Compound; Case; Theory; Remark; Quadrupole coupling C_Q of ²H [MHz]; Field-gradient asymmetry η
InGaZnO4 (amorphous, quench rate = 3 K/ps); "H atom (neighbours Zn at 1.75 Å (which has 3 O), In at 1.92 Å (5 O); nearest O at 2.75 and 2.77 Å) at an O vacancy holding one H (charge +1; as H on metal; the missing O was bonded to 3 In and 1 Zn; nearest metals Zn at 2.0 Å, In at 2.0 Å, In at 2.7 Å, In at 3.1 Å and Ga at 3.3 Å)"; r2SCAN; "such values missed their lab check, which had only other elements; a learned potential made the glass"; 0.059; 0.07
amorphous ternary oxide containing gallium and zinc in a mole ratio of 5 to 1; "H atom (neighbours Ga at 1.55 Å (which has 4 O), Ga at 1.86 Å (3 O); nearest O at 2.42 and 2.55 Å) at an O vacancy holding one H (charge -1; as H on metal; the missing O was bonded to 3 Ga; nearest metals Ga at 1.6 Å, Ga at 1.8 Å, Ga at 2.1 Å, Ga at 3.4 Å and Ga at 3.4 Å)"; HSE06 on r2SCAN geometries; "such values missed their lab check, which had only other elements; a learned potential made the glass; metals trap two of the electrons, and in HSE06 such forms are almost never as stable as charge +1"; 0.109; 0.03
a-In–Ga–Zn–O with cation ratio In:Ga:Zn = 5:1:3; "H atom (neighbours In at 1.84 Å (which has 4 O), In at 1.89 Å (5 O); nearest O at 2.56 and 2.75 Å) at an O vacancy holding one H (charge -1; as H on metal; the missing O was bonded to 2 In, 1 Ga and 1 Zn; nearest metals In at 1.8 Å, In at 1.9 Å, In at 2.7 Å, In at 3.3 Å and Ga at 3.6 Å)"; HSE06 on r2SCAN geometries; "such values missed their lab check, which had only other elements; a learned potential made the glass; it may ionize in a larger cell; metals trap two of the electrons, and in HSE06 such forms are almost never as stable as charge +1"; 0.079; 0.09
amorphous In-Ga oxide (In:Ga = 1:5); "H atom (neighbours Ga at 1.53 Å (which has 3 O); nearest O at 2.43 and 2.61 Å) at interstitial H (charge -1; as H on metal; nearest metals Ga at 1.5 Å, Ga at 2.5 Å, In at 2.5 Å, Ga at 3.0 Å and Ga at 3.2 Å)"; HSE06 on r2SCAN geometries; "such values missed their lab check, which had only other elements; a learned potential made the glass; usually not the lowest form at this charge; includes a lasting rearrangement of the glass"; 0.085; 0.05
amorphous In-Zn oxide (In:Zn = 1:3); "H atom (neighbours Zn at 1.66 Å (which has 3 O), Zn at 1.74 Å (4 O); nearest O at 2.53 and 2.70 Å) at interstitial H (charge -1; as H on metal; nearest metals Zn at 1.7 Å, Zn at 1.7 Å, Zn at 2.9 Å, In at 2.9 Å and Zn at 3.1 Å)"; LAK on r2SCAN geometries; "such values missed their lab check, which had only other elements; a learned potential made the glass; usually not the lowest form at this charge"; -0.041; 0.87
a-In–Ga–Zn–O with cation ratio In:Ga:Zn = 1:3:2; "H atom (of a hydroxyl; nearest O at 1.017 and 1.61 Å; its O has Ga at 1.96 Å (which has 4 O), Zn at 1.99 Å (4 O), Zn at 2.14 Å (4 O)) at interstitial H (charge -1; as a hydroxyl; nearest metals Ga at 2.4 Å, Zn at 2.5 Å, Zn at 2.5 Å, Zn at 2.7 Å and Ga at 2.7 Å)"; LAK on r2SCAN geometries; "such values missed their lab check, which had only other elements; a learned potential made the glass; metals trap two of the electrons, and in HSE06 such forms are almost never as stable as charge +1; includes a lasting rearrangement of the glass"; 0.152; 0.04
a-In–Ga–Zn–O with cation ratio In:Ga:Zn = 4:1:1; "H atom (of a hydroxyl; nearest O at 0.972 and 2.37 Å; its O has Ga at 1.96 Å (which has 4 O), In at 2.28 Å (5 O), In at 2.35 Å (5 O)) at interstitial H (charge +1; as a hydroxyl; nearest metals Ga at 2.4 Å, In at 2.7 Å, In at 2.7 Å, Ga at 2.9 Å and Ga at 3.1 Å)"; r2SCAN; "such values missed their lab check, which had only other elements; a learned potential made the glass"; 0.283; 0.05
a-In–Ga–Zn–O with cation ratio In:Ga:Zn = 2:1:1; "H atom (of a hydroxyl; nearest O at 0.977 and 2.16 Å; its O has In at 2.20 Å (which has 5 O), Zn at 2.27 Å (4 O), In at 2.49 Å (6 O)) at interstitial H (charge +1; as a hydroxyl; nearest metals Zn at 2.6 Å, In at 2.6 Å, In at 2.6 Å, Zn at 3.0 Å and Ga at 3.0 Å)"; HSE06 on r2SCAN geometries; "such values missed their lab check, which had only other elements; a learned potential made the glass"; 0.269; 0.08
amorphous In-Ga-Zn oxide (In:Ga:Zn = 1:3:6); "H atom (neighbours Zn at 1.57 Å (which has 3 O), Zn at 1.72 Å (3 O); nearest O at 2.89 and 2.90 Å) at an O vacancy holding two H (charge 0; as two H on metals; the missing O was bonded to 1 Ga and 3 Zn; nearest metals Zn at 2.0 Å, Zn at 2.1 Å, Ga at 2.6 Å, Zn at 2.8 Å and Zn at 3.3 Å)"; HSE06 on r2SCAN geometries; "such values missed their lab check, which had only other elements; a learned potential made the glass"; 0.069; 0.53
amorphous In-Ga-Zn oxide (In:Ga:Zn = 2:1:3); "H atom (of a hydroxyl; nearest O at 0.980 and 1.80 Å; its O has Zn at 2.01 Å (which has 4 O), Ga at 2.19 Å (5 O), In at 2.21 Å (6 O)) at interstitial H (charge +1; as a hydroxyl; nearest metals Zn at 2.3 Å, In at 2.3 Å, Zn at 2.4 Å, Ga at 2.7 Å and Zn at 3.0 Å)"; LAK on r2SCAN geometries; "such values missed their lab check, which had only other elements; a learned potential made the glass"; 0.251; 0.05
a-In–Ga–Zn–O with cation ratio In:Ga:Zn = 3:1:2; "H atom (neighbours Zn at 1.67 Å (which has 3 O), In at 1.95 Å (5 O); nearest O at 2.77 and 2.81 Å) at an O vacancy holding one H (charge +1; as H on metal; the missing O was bonded to 2 In and 2 Zn; nearest metals Zn at 1.9 Å, In at 2.1 Å, In at 2.9 Å, Zn at 3.1 Å and Ga at 3.1 Å)"; r2SCAN; "such values missed their lab check, which had only other elements; a learned potential made the glass"; 0.057; 0.36
amorphous ternary oxide containing indium and zinc in a mole ratio of 1 to 1; "H atom (neighbours In at 1.90 Å (which has 5 O), In at 2.04 Å (4 O), In at 2.27 Å (5 O); nearest O at 2.54 and 2.72 Å) at an O vacancy holding two H (charge 0; as two H on metals; the missing O was bonded to 4 In; nearest metals In at 2.1 Å, In at 2.1 Å, In at 2.3 Å, In at 2.5 Å and In at 3.5 Å)"; LAK on r2SCAN geometries; "such values missed their lab check, which had only other elements; a learned potential made the glass; includes a lasting rearrangement of the glass"; 0.050; 0.50